DFT results

Calculations on a Zn atom (bonded to 4 O; 3.44 Å from the defect) at an O vacancy holding one H (charge +1; as H on metal; the missing O was bonded to 1 In and 3 Zn; nearest metals Zn at 2.0 Å, Zn at 2.1 Å, In at 2.4 Å, Zn at 2.8 Å and Zn at 3.4 Å) in amorphous indium zinc oxide with an atomic In:Zn ratio of 1:3 with DFT-r2SCAN (remark: not checked against measurements; a learned potential made the glass; without the cell's charged background, about 0.2 eV higher per unit of positive charge; with the core hole its sign may differ) yield an initial-state ΔBE(Zn 1s) vs. the Zn mean in the defect-free film of -0.37 eV and a Zn 1s binding energy shift in the initial-state approximation, relative to the same atom without the defect of 0.16 eV. With DFT-r2SCAN, we obtain for a Zn atom (with a share of the trapped electrons; neighbours O at 1.94 and 2.19 Å; nearest metal Zn at 2.51 Å; 3.98 Å from the defect) at interstitial H (charge -1; as a hydroxyl; nearest metals Zn at 2.3 Å, Zn at 2.5 Å, Zn at 2.8 Å, Zn at 3.0 Å and Zn at 3.4 Å) in amorphous Ga-Zn oxide (Ga:Zn = 1:5) (remark: not checked against measurements; a learned potential made the glass; metals trap two of the electrons, and in HSE06 such forms are almost never as stable as charge +1; includes a lasting rearrangement of the glass; without the cell's charged background, about 0.2 eV higher per unit of positive charge; with the core hole its sign may differ) an initial-state ΔBE(Zn 1s) vs. the Zn mean in the defect-free film of 0.88 eV and a Zn 1s binding energy shift in the initial-state approximation, relative to the same atom without the defect of 0.73 eV. With DFT-r2SCAN, we obtain for a Zn atom (bonded to 4 O; 2.49 Å from the defect) at interstitial H (charge -1; as a hydroxyl; nearest metals Zn at 2.5 Å, In at 2.5 Å, Zn at 2.5 Å, Zn at 2.6 Å and In at 2.7 Å) in amorphous In-Ga-Zn-O (In:Ga:Zn = 2:1:3) (remark: not checked against measurements; a learned potential made the glass; it may ionize in a larger cell; metals trap two of the electrons, and in HSE06 such forms are almost never as stable as charge +1; without the cell's charged background, about 0.2 eV higher per unit of positive charge; with the core hole its sign may differ) an initial-state ΔBE(Zn 1s) vs. the Zn mean in the defect-free film of -0.05 eV and a Zn 1s binding energy shift in the initial-state approximation, relative to the same atom without the defect of 0.22 eV. Calculations on a Zn atom (bonded to 4 O; to 5 O without the defect; 3.34 Å from the defect) at interstitial H (charge -1; as H on metal; nearest metals Zn at 1.7 Å, Zn at 1.8 Å, Zn at 2.7 Å, Zn at 3.0 Å and Zn at 3.3 Å) in amorphous Ga-Zn oxide (Ga:Zn = 1:2) with DFT-r2SCAN (remark: not checked against measurements; a learned potential made the glass; usually not the lowest form at this charge; includes a lasting rearrangement of the glass; without the cell's charged background, about 0.2 eV higher per unit of positive charge; with the core hole its sign may differ) yield an initial-state ΔBE(Zn 1s) vs. the Zn mean in the defect-free film of 0.10 eV and a Zn 1s binding energy shift in the initial-state approximation, relative to the same atom without the defect of 0.01 eV.